Computed values

r2SCAN+rVV10, against HSE06's band edges gives interstitial P in zinc-blende InAs in F-43m a defect's donor level, below the conduction-band bottom of 0.03 eV and a defect's deepest level, from the nearer band edge of 0.03 eV.
DFT-r2SCAN gives tetragonal Al2PdZr2 in P4/mbm a volume of 18.4 Å³/atom.
DFT-r2SCAN predicts that cubic CSi63 in P-43m (spin-restricted) has an energy of formation of 0.02 eV/atom.
DFT-r2SCAN gives a (10-11)-oriented trigonal AlCNbTi surface in P-3m1 a surface energy of 2.33 J/m2.
r2SCAN+rVV10 predicts that monoclinic Bi2Pb3S6 in C2/m has a bulk modulus of 51 GPa.
r2SCAN+rVV10 predicts that orthorhombic potassium tetraselenotungstate in Pnma has a shear modulus of 9 GPa and a Young's modulus of 23 GPa.
DFT-r2SCAN gives BiPt2Te3 in P-3m1 an energy of formation of -0.40 eV/atom.
r2SCAN+rVV10 gives a (201)-oriented monoclinic CuSbTe surface in C2/m a surface energy of 0.34 J/m2.
QSGW with the vertex predicts that orthorhombic AgPS in Pnma has a band gap by QSGW with the vertex of 1.20 eV and a least direct gap by QSGW with the vertex of 1.43 eV.
r2SCANh gives Ti3SnO8 in P2 a calculated band gap of 3.77 eV.
DFT-r2SCAN predicts that monoclinic Ba2GaMg16 in C2/m has a density of 2.48 g/cm³, an energy above competing phases of 9 meV/atom, a cohesive energy of 1.90 eV/atom and a states at Fermi level of 0.45 per eV per atom.
r2SCAN+rVV10 gives a (010)-oriented orthorhombic strontium pyrotantalate surface in Cmcm a semilocal electron affinity of 3.39 eV and a semilocal ionisation energy of 6.83 eV.